Calculated properties

A Ga atom (bonded to 4 O; 3.43 Å from the defect) at an O vacancy holding one H (charge +1; as H on metal; the missing O was bonded to 2 In and 1 Ga; nearest metals Ga at 1.8 Å, In at 2.0 Å, In at 2.4 Å, Zn at 3.2 Å and Zn at 3.3 Å) in amorphous InGaZnO₄ generated with a cooling rate of 3 K/ps was studied in LAK on r2SCAN geometries (remark: such values missed their lab check; a learned potential made the glass; the sign means little, as η is near 1), where its ⁷¹Ga quadrupole coupling C_Q (eQV_zz/h) equals 16.7 MHz.